Calculated properties

Q: What does HSE give for an O dangling bond (backed by one Ge) with added H near the interface of GeO2 on Ge(111) (5.3 Å into the amorphous GeO2 from interface 2) (remark: one site in one model; shallow levels aren't counted; a lower structure may be missing)?
A: The stable charge state throughout the Ge band gap is 0.00 e.